According to GGA-PBE, RuCuAl (I4mm) has an electronic density of states near the Fermi level (within about 0.2 eV) of 0.998 states/eV per atom and an average Fermi velocity of 2.882 10⁵ m/s. According to GGA-PBE, tetragonal scheelite BiVO4 (I41/a) has an E_form of -1.98 eV atom⁻¹. According to GGA-PBEsol, Zr3C2 (P6_3/mmc) has an average volume per atom of 15.4 Å^3/atom. At the PBE+D3(BJ) level, CuSbPBr (P3m1) (remark: without LO-TO splitting) shows a highest-frequency Γ mode without LO–TO splitting of 301 1/cm. At the GGA-PBEsol level, MoTaS4 (C2/m) (remark: doubtful) shows an electronic density of states near the Fermi level (within about 0.4 eV) of 0.428 states/eV per atom. According to PET-MAD-S 1.6 (machine-learned potential), La5In3 (P63/mcm) has an average volume per atom of 34.1 Å^3/atom. At the LDA level, AlTiBi2O6 (Fm-3m) shows an average volume per atom of 11.2 Å^3/atom. At the PBE+U+D3(BJ)-ATM level, MgZnO2 (R-3m) (-2.25% uniaxial strain along [0001], other dimensions held) shows a static dielectric constant κ of 14.9. According to PET-OMat-S (machine-learned potential), Nb2TaHfN4 (P2/m) has a bulk modulus of 287 GPa. At the MACE-MPA-0 (machine-learned potential) level, L12 NbCo3 (Pm-3m) shows an average volume per atom of 12.2 Å^3/atom. At the PET-OMAD-S (machine-learned potential) level, Hf2ZrTiN4 (Cmmm) shows a shear modulus (VRH average) of 144.4 GPa, an aggregate Young's modulus Y (VRH) of 362.4 GPa, a ν (Hill average) of 0.255, a vL (polycrystal) of 6.482 km s⁻¹, a transverse acoustic velocity vT in polycrystalline form of 3.720 km s⁻¹ and a θD from elastic constants of 553.5 K. According to MACE-MPA-0 (machine-learned potential), Zn2CdCa2O5 (R3m) has an average volume per atom of 15.6 Å^3/atom. According to LDA, GaPtMn (P6_3/mmc) ((0001) in-plane biaxial strain of -1.6%) has an out-of-plane strain ε⊥ for the (0001) orientation of 1.325 %. At the GGA-PBEsol level, a freestanding sheet of SnGeSSe shows an a-axis length of 3.956 Å, a unit cell dimension b of 4.173 Å, an avg. NN distance rNN of 2.529 Å, a height difference Δz between the highest and lowest atoms of 8.101 Å, a shortest Ge nearest-neighbour distance of 2.392 Å and a maximum first-shell Ge–neighbour separation r_max of 2.642 Å. At the GGA-PBE level, Ni4ErP2 (P4_2/mnm) shows an average volume per atom of 12.8 Å^3/atom. According to PET-OMat-S (machine-learned potential), Au7V (Fm-3m) has an average volume per atom of 17.7 Å^3/atom. At the GGA-PBE level, zinc-blende BeS (F-43m) (uniaxial strain ∥ [001]: -1%) shows a density of 2.362 g/cm3, an avg. NN distance rNN of 2.109 Å, a shortest Be nearest-neighbour distance of 2.109 Å, a maximum first-shell Be–neighbour separation r_max of 2.109 Å and an average lateral strain of 0.284 %. Experimentally, unstrained BeS (cubic, F-43m) has a density of 2.36 g/cm³ (298 K). At the PET-OMAD-S (machine-learned potential) level, KAu3NI (P3m1) (remark: without LO-TO splitting) shows a highest-frequency Γ mode without LO–TO splitting of 504 1/cm. According to SevenNet-0 (machine-learned potential), BaCuF3 (Pm-3m) has a wavenumber of the lowest-lying optical phonon at the Brillouin zone centre (negative if imaginary) of -36.17 1/cm. According to PET-OMAD-S (machine-learned potential), RuP2 (Pnnm) (on the lattice of RuAs2) has a shear modulus (VRH average) of 92.17 GPa, an aggregate Young's modulus Y (VRH) of 208.9 GPa, a ν (Hill average) of 0.133, a vL (polycrystal) of 6.333 km s⁻¹, a transverse acoustic velocity vT in polycrystalline form of 4.119 km s⁻¹ and a θD from elastic constants of 527.0 K. According to GGA-PBEsol, trigonal Te (P3121) has an a-axis length of 4.314 Å, a lattice parameter c of 5.962 Å, a density of 6.616 g/cm3, an avg. NN distance rNN of 2.911 Å, a shortest Te nearest-neighbour distance of 2.911 Å and a maximum first-shell Te–neighbour separation r_max of 2.911 Å. In experiments on it, a = 4.46, c = 5.93 Å (A8) and the density is 6.24 g/cm³ (hexagonal (trigonal symmetry), 298 K). At the LDA level, SnGeSe2 (Pmc2_1) (biaxially strained by +1.5% in the (001) plane, cell otherwise fixed) shows an electron effective mass m* of 0.25 m₀. According to GFN1-xTB (tight binding), B3NPAs (Cm) (P = 10 GPa) has an average volume per atom of 9.9 Å^3/atom. According to GGA-PBEsol, NiCoFe2 (Amm2) has a computed band gap of 0.00 eV. According to PBE+U, CrV2Li3O6 (C2/m) has an E_form of -2.47 eV atom⁻¹. According to GGA-PBE, CrHfN2 (P-3m1) has an average volume per atom of 10.7 Å^3/atom. At the GGA-PBE level, HfGeO4 (I-4m2) shows an electron effective mass m* of 0.52 m₀. At the GGA-PBEsol level, Ni2GeSi (Pmc2_1) (remark: doubtful) shows an electronic density of states near the Fermi level (within about 0.2 eV) of 0.255 states/eV per atom. According to GGA-PBEsol, Si2C3 (I-4m2) (+2.4% uniaxial strain along [001]) has a harmonic mean of the directional hole effective masses of 0.538 m₀, a strain energy Es of 7.043 meV/atom and a uniaxial normal stress (compression negative) of 10.38 GPa. At the GGA-PBEsol level, NiCo4Si10 (Immm) ((001) in-plane biaxial strain of +1.6%) shows an electronic density of states near the Fermi level (within about 0.4 eV) of 0.304 states/eV per atom, a strain energy Es of 5.503 meV/atom and an average in-plane stress (tensile positive) of 4.530 GPa. According to GGA-PBEsol, Pb2CGe (P3m1) has an average volume per atom of 24.5 Å^3/atom. According to PBE+D3(BJ), Mo4Se7S (Cm) has a computed Eg (direct) of 1.137 eV.